Computed values

Calculations on a (101̄0) slab of intermetallic Hf₆GaBi₂ in No. 189 (13.1 Å thin film) with HSE12s (remark: doubtful: it includes the strain energy of another functional's geometry) yield a surface energy of 1.5 J/m2.
Calculations on CsPb₂Cl₅ (cesium lead chloride) in No. 71 with PBEsol yield a lowest optical phonon at the zone centre (negative if imaginary) of 34.93 cm⁻¹.
With PBEsol, we obtain for CaMgAgGaSe₄ in No. 82 an energy of formation of -0.9 eV/atom.
Calculations on Se_{S} (site 3 of 3) in MgLa₃AlS₇ (magnesium lanthanum aluminum sulfide) in No. 173 (on 1 of 14 sublattice sites) with DD-r²SCANH yield a calculated widest gap near the Fermi level of 3.876 eV and a calculated gap between filled and empty levels of 3.876 eV.
With r2SCAN, we obtain for a (100) slab of Y₃Fe₂B₂N₃ in No. 139 (3.4 Å thin film) a density of states within about 0.2 eV of the Fermi level of 0.423 states/eV per atom and a largest spin moment on one atom of 2.452 μB.
Calculations on C_{N} (site 8 of 8) in Hf₂Zr₅TaN₈ (hafnium zirconium tantalum nitride) in No. 1 (on 1 of 16 sublattice sites) with PBEsol yield a density of states within about 0.4 eV of the Fermi level of 0.268 states/eV per atom.
Calculations on La_{Ti} in ilmenite-type NiTiO₃ (on 1 of 8 sublattice sites) with r²SCAN+rVV10 (remark: not the ground state) yield a substitution energy of 2.5 eV.
Calculations on intermetallic Ba₂Sr₆Ca in No. 12 with r2SCAN yield a lattice constant a of 13.45 Å, a lattice constant b of 6.173 Å, a lattice constant c of 12.89 Å, a density of 2.720 g/cm³, a mean distance to the nearest neighbour of 4.191 Å and a β of the conventional cell of 106.5 °.
Calculations on intermetallic BaMg₆Ag₂Au₂ in No. 38 with r²SCAN+D4 (remark: doubtful: it includes the strain energy of another functional's geometry) yield an energy of mixing from BaMg6Ag4 and BaMg6Au4 in the P-6m2 structure of -12.07 meV/atom.
With LDA, we obtain for a sheet of Te2Se in R3m (4 layers) (remark: doubtful) a work function of 5.7 eV.
With r²SCAN+SOC, we obtain for neutral La_{Al} (site 1 of 3) in intermetallic La₂AgCu₃Al₄ in No. 115 (vs. pure elements, 30 atoms/cell) a defect formation energy of 1.7 eV.
Calculations on intermetallic Hf₅MnFe₄ in No. 123 with r²SCAN+rVV10 (remark: doubtful: it includes the strain energy of another functional's geometry) yield an energy of formation of -0.1 eV/atom.
With HSE06, we obtain for Ru₇Ge₂Si₅ in No. 123 an energy of formation of -0.7 eV/atom.
With PBEsol+U, we obtain for neutral Oᵢ in Ca₃Cu₂O₅ (calcium copper oxide) in No. 71 (supercell size: 50 atoms) a density of states within about 0.4 eV of the Fermi level of 0.205 states/eV per atom.
Calculations on a (112̄0) slab of La₃As₂S in No. 164 (12.8 Å thin film) with r2SCAN yield a surface energy of 1.2 J/m2.
Calculations on a (112̄0) slab of Sr₂FeAuO₆ (strontium iron gold oxide) in No. 148 (5.6 Å thin film) with HSE06 (remark: not the ground state) yield a net moment of 0.3 μB/atom.